Computed values

[HSE06] β-silicon nitride (No. 176), Se-on-N substitution, 2c (on the threefold axis) N site, charge -1 (remark: its small supercell probably lowers the symmetry): on-site force constant of Se (softest direction) = 9.1 eV/Å², on-site force constant of Se (intermediate direction) = 23.2 eV/Å², on-site force constant of Se (stiffest direction) = 26.9 eV/Å²